Calculated properties

Q: What does ωB97X-D3(BJ) give for the gas-phase ligand exchange Cu(acac)2 + Al(CH3)3 → Cu(acac)(CH3) + Al(acac)(CH3)2 (acac: acetylacetonate)?
A: The newly formed Cu–C bond distance in product 1 is 1.92 Å, the Mayer bond order (MBO) of the newly formed Cu–C bond in the first product is 1.05, the Hirshfeld stockholder charge on the first product's copper atom is 0.59 e, the r_Al–O (new bond in product 2) is 1.85 Å, the Mayer bond order of the second product's new aluminum–oxygen bond is 1.34 and the net charge on Al in the second product from Hirshfeld population analysis is 0.50 e.

Task: estimate the PBEsol ΔSCF on r2SCAN+rVV10 geometries result for an O atom (in C4H10AlO; bonded to C and Al; accepting an H bond from O) of the adsorbed product of the step O-H* + AlMe2(OiPr) → O-AlMe(OiPr)* + CH4 on hydroxylated anatase TiO2(001) slab with 4.7 terminally bound OH per nm² of surface (coverage 0.78 per nm²) (remark: not checked against measurements; the real surface's full reconstruction is left out; the product may have lower forms).
Answer: O 1s core-level shift with respect to O bound to C and Al in gaseous dimethylaluminum isopropoxide 0.08 eV

Task: estimate the PBEsol on r2SCAN geometries result for one impact of a neutral 25 eV Ar atom on initially bare TiN(100), after adding 8.4 O per nm² (incident along the normal, aimed at a point 0.1 Å from the highest Ti atom, on a line that passes 0.10 Å from Ti at the top and 1.90 Å from O 0.2 Å above the top, slab at 0 K) (remark: not checked against measurements; one trajectory, not a mean).
Answer: residual energy change ΔE (relaxed slab and departed species at rest minus unperturbed slab and free projectile) 1.02 eV

Q: What does r2SCAN on HSE06 geometries give for a Nb–Ca defect pair (Nb_Hf–Ca_Hf) in monoclinic HfO2 in P21/c (charge -2, spin 1/2, about C1 symmetry, nucleus: O with 1 Nb at 2.03 Å and 2 Hf at 2.06 to 2.11 Å, 2.03 Å from the atom with the most spin)?
A: The ∫(ρ↑ − ρ↓) dV over the atom's Voronoi cell is 0.035 electrons.

Q: What does DFT (r2SCAN) give for the polar Pca2₁ phase of Hf0.5Zr0.5O2 with 6.25 cat.% Ca and 12.5 cat.% Ta (stress-free, one quasi-random Hf13Zr13Ta4Ca2O64 cell) (remark: not checked against measurements)?
A: The Hill-averaged bulk modulus is 196 GPa and the VRH shear modulus is 104 GPa.

Q: What does r2SCAN with HSE06 band edges give for Fe substituting for Al in cubic ordered AlSb0.125As0.875 in F-43m (an ordered alloy, on the 16e site with 3 As + 1 Sb neighbours at a mean 2.49 Å) (remark: this method missed its lab check on levels)?
A: The zero-phonon line energy E_ZPL for capture of a hole by the defect with charge -1 is 1.16 eV, the Franck–Condon shift for hole capture at charge -1 is 0.09 eV and the luminescence band width at room temperature for capture of a hole by the defect with charge -1 is 0.16 eV.

Q: What does DFT (r2SCAN) give for a Zn atom (bonded to 4 O; 2.94 Å from the defect) at an O vacancy with one H 3.8 Å away (charge -1; as H on metal; the missing O was bonded to 3 In and 1 Zn; the metals nearest to the vacant site are Zn at 1.8 Å, In at 1.8 Å, In at 2.2 Å, Zn at 2.9 Å and In at 3.2 Å) in amorphous ternary oxide containing indium and zinc in a mole ratio of 2 to 1 (remark: not checked against measurements; a learned potential made the glass; it may ionize in a larger cell; metals trap two of the electrons, and in HSE06 such forms are almost never as stable as charge +1; without the cell's charged background, about 0.2 eV higher per unit of positive charge; with the core hole its sign may differ)?
A: The ΔEB(Zn 1s, initial state) with respect to the pristine-film Zn average is -0.61 eV and the change in the atom's initial-state Zn 1s binding energy on introducing the defect is -0.47 eV.

Q: What does harmonic transition-state theory on rev-vdW-DF2 give for Al(CH3)Cl2* → Al(CH3)Cl* + Cl* on Al-precovered Al/Co-terminated CoAl(110) (13.2 Al/nm²) (0.91 nm² cell) (remark: this method missed its lab check on clean surfaces' barriers; the saddle has no imaginary mode on a rigid slab; may be too fast, as any rise to the separated fragments isn't counted; a reactant or product has no intact minimum; further bonds break past the saddle)?
A: The log10 of the reactive sticking coefficient at 300 °C is 0.0.